First-principles data

| Crystal | Space group | Case | Theory | Remark | Result |
|---|---|---|---|---|---|
| zircon-type LuVO4 | I41/amd | V vacancy | r²SCAN with HSE06 band edges | further charges may be stable | unpaired electrons (charge -4) 1; unpaired electrons (charge -5) 0.00 |
| AgCuS | Pnma | native S interstitial | r²SCAN with HSE06 band edges | - | unpaired electrons (charge 0) 0.00; unpaired electrons (charge -1) 1; unpaired electrons (charge -2) 0.00 |
| Ca2B6O11 | P2_1/c | B-site vacancy, site multiplicity 4, Wyckoff letter e, coordinates 0.2 0.24 0.31 | r²SCAN with HSE06 band edges | further charges may be stable | unpaired electrons (charge -3) 0.00 |
| AgAlGe2O6 | C2/c | Ag-site vacancy | r²SCAN with HSE06 band edges | further charges may be stable | unpaired electrons (charge 0) 1; unpaired electrons (charge -1) 0.00 |
| Cd3ZnTe4 | P-43m | native Te interstitial | r²SCAN+rVV10 with HSE06 band edges | - | unpaired electrons (charge +1) 1; unpaired electrons (charge 0) 0.00 |
| 2H-WTe2 | P6_3/mmc | Re at the W position | r²SCAN+rVV10 with HSE06 band edges | - | unpaired electrons (charge +1) 0.00; unpaired electrons (charge 0) 1; unpaired electrons (charge -1) 0.00 |
| Ge4SeS3 | P-1 | N at the Se position | r²SCAN+rVV10 with HSE06 band edges | further charges may be stable | unpaired electrons (charge 0) 1; unpaired electrons (charge -1) 0.00 |
| SrGa2Ge2O8 | P2_1/c | Sr-site vacancy | r²SCAN with HSE06 band edges | further charges may be stable | unpaired electrons (charge +2) 2; unpaired electrons (charge -1) 1; unpaired electrons (charge -2) 0.00 |
| α-SrSiO3 | C2/c | La at the Sr position, Wyck. 8f, x/a = 0.09, y/b = 0.24, z/c = 0.5 | r²SCAN with HSE06 band edges | further charges may be stable | unpaired electrons (charge +1) 0.00; unpaired electrons (charge 0) 1 |
| MgPdPt2O6 | Cmmm | H interstitial | r²SCAN with HSE06 band edges | further charges may be stable | unpaired electrons (charge +1) 0.00; unpaired electrons (charge 0) 1 |
| ferroelectric LiNbO3 | - | Ta at the Li position | r²SCAN with HSE06 band edges | further charges may be stable | unpaired electrons (charge +4) 0.00; unpaired electrons (charge +3) 1 |
| Li4CaB10O16(OH)4 | Pnc2 | H-site vacancy, 4c (0.32, 0.12, 0.36) | r²SCAN with HSE06 band edges | further charges may be stable | unpaired electrons (charge 0) 1; unpaired electrons (charge -1) 0.00 |
| BaCaO2 | Pnma | Ba-site vacancy | r²SCAN with HSE06 band edges | further charges may be stable | unpaired electrons (charge +2) 0.00; unpaired electrons (charge -1) 1; unpaired electrons (charge -2) 0.00 |
| Mg2HfO4 | C2/m | O vacancy, site 4i at 0.16 0 0.32 | r²SCAN with HSE06 band edges | further charges may be stable | unpaired electrons (charge +2) 0.00; unpaired electrons (charge +1) 1; unpaired electrons (charge 0) 0.00 |
| CsMgH3 | R-3m | Cu at the Mg position, 6c (0, 0, 0.38) | r²SCAN with HSE06 band edges | further charges may be stable | unpaired electrons (charge +3) 0.00; unpaired electrons (charge +2) 1; unpaired electrons (charge +1) 0.00; unpaired electrons (charge 0) 1; unpaired electrons (charge -1) 0.00 |
| weberite-type Y3TaO7 | C222_1 | F at the O position, 8c (0.18, 0.37, 0.54) | r²SCAN with HSE06 band edges | - | unpaired electrons (charge +1) 0.00; unpaired electrons (charge 0) 1; unpaired electrons (charge -1) 0.00 |
| Na2PdP2O7 | C2/c | Pd-site vacancy | r²SCAN with HSE06 band edges | further charges may be stable | unpaired electrons (charge -1) 1; unpaired electrons (charge -2) 0.00 |
| SnGeS3 | P2_1/c | In at the Sn position | r²SCAN+rVV10 with HSE06 band edges | - | unpaired electrons (charge +1) 0.00; unpaired electrons (charge 0) 1; unpaired electrons (charge -1) 0.00 |
| LiAuF4 | C2/c | F-site vacancy, Wyck. 8f, x/a = 0.13, y/b = 0.34, z/c = 0.18 | r²SCAN with HSE06 band edges | - | unpaired electrons (charge +1) 0.00; unpaired electrons (charge 0) 1; unpaired electrons (charge -1) 0.00 |
| ZrO2 | Pca2_1 | As at the O position, position 4a, x/a = 0.13, y/b = 0.43, z/c = 0.36 | r²SCAN with HSE06 band edges | further charges may be stable | unpaired electrons (charge +3) 0.00; unpaired electrons (charge +1) 0.00; unpaired electrons (charge 0) 1; unpaired electrons (charge -1) 0.00 |
| K2GeAs2 | Ibam | As-site vacancy | r²SCAN+rVV10 with HSE06 band edges | - | unpaired electrons (charge +1) 0.00; unpaired electrons (charge 0) 1; unpaired electrons (charge -1) 0.00 |
| Ba3ThSe5S2 | Imm2 | Th-site vacancy | r²SCAN+rVV10 with HSE06 band edges | further charges may be stable | unpaired electrons (charge +2) 0.00; unpaired electrons (charge +1) 1; unpaired electrons (charge 0) 0.00; unpaired electrons (charge -1) 1; unpaired electrons (charge -2) 0.00; unpaired electrons (charge -3) 1 |
| B2CS | I-42d | H interstitial | r²SCAN with HSE06 band edges | - | unpaired electrons (charge +1) 0.00; unpaired electrons (charge 0) 1; unpaired electrons (charge -1) 0.00 |
| Bi3InMo2O12 | C2/c | Sn on In's site | r²SCAN with HSE06 band edges | further charges may be stable | unpaired electrons (charge +1) 0.00; unpaired electrons (charge 0) 1 |